Task: estimate the Eliashberg theory (on r2SCAN's linear response, with PBEsol's spin-orbit correction) result for Ge3Te4 in R-3m.
Answer: Sommerfeld coefficient γ (r2SCAN, SOC-corrected where applicable) 21.71 mJ/(mol K²), T_c (anisotropic Eliashberg, r2SCAN, any SOC correction included) 5.6 K, electron-phonon mass enhancement parameter λ 1.01, superconducting transition temperature from isotropic Eliashberg theory 5.2 K, relative width of the superconducting gap distribution on the Fermi surface in r2SCAN, with any spin-orbit coupling correction 23 % and defect-free London length λ_L calculated with r2SCAN, including the spin-orbit correction if any 73 nm
When Ge3Te4 (phase not stated) is measured, the superconducting temperature is 1.8 K.

Task: estimate the r²SCAN result for Ni9Mn2Li in P4/mmm.
Answer: atomic volume 10.9 Å^3/atom

Q: What does r2SCAN+rVV10 give for Sn2Pt2Mg in P-3m1?
A: The atomic volume is 19.7 Å^3/atom.

Q: What does r²SCAN give for ZnNdSbO in P4/nmm?
A: The κ_ph,a (300 K, r2SCAN BTE) is 4.13 W/(m K), the κ_L along b at 300 K (r2SCAN, phonon BTE) is 4.13 W/(m K), the c-axis κ_lat at 300 K from first-principles Boltzmann transport (r²SCAN) is 1.98 W/(m K), the phonon mean free path at 50% cumulative lattice thermal conductivity at 300 K (BTE, r2SCAN) is 11.5 nm, the average LTC at 300 K excluding isotope scattering, from r2SCAN Boltzmann transport calculations is 3.44 W/(m K) and the four-phonon scattering rate of heat-carrying phonons normalized to their total rate at 300 K (Boltzmann equation, r2SCAN functional) is 12.0 %.

Task: estimate the r2SCAN0 result for Ga3LiCs2F12 in R-3m.
Answer: magnetic moment 0.00 Bohr magnetons per atom

Task: estimate the r²SCAN result for Ni2ErGe2 in I4/mmm.
Answer: intraband plasma energy at the r2SCAN level 4.99 eV, r2SCAN square-wire resistivity ρ (w = 8 nm, T = 300 K) 23.1 μΩ·cm, electrical resistivity due to phonon scattering at 77 K, calculated with Ziman's formula and the r2SCAN functional 4.28 μΩ·cm, r2SCAN Drude scattering time τ at 300 K 8.6 fs, r2SCAN relative temperature coefficient of the electron-phonon resistivity, d(ln ρ)/dT, at 300 K 0.353 % per K and resistivity anisotropy ρ_max/ρ_min 1.93

Q: What does r2SCAN+rVV10 give for CdPd2Ba in Pmmn?
A: The ΔH_f is -0.53 eV atom⁻¹.

Q: What does linear response in r2SCAN give for Ti5B6 in Cmmm?
A: The electron-phonon mass enhancement parameter λ is 0.24.

Q: What does G₀W₀@r2SCAN (with r2SCAN's spin-orbit coupling added) give for AlAuTe2 in Ibam?
A: The calculated offset of the smallest direct gap above the band gap in G0W0 with SOC is 0.00 eV.

Q: What does r²SCAN give for Hf4GeN3 in P6_3/mmc?
A: The atomic volume is 13.3 Å^3/atom.

Q: What does r2SCAN with the gap of HSE06, with independent particles give for CdGeO3 ilmenite?
A: The largest principal static electronic refractive index n(0) is 1.96 and the single-oscillator energy E_0 is 9.4 eV.

Task: estimate the r²SCAN result for the (111) surface of HgAgAsO4 in Cmcm.
Answer: surface energy per unit area 0.38 J m⁻²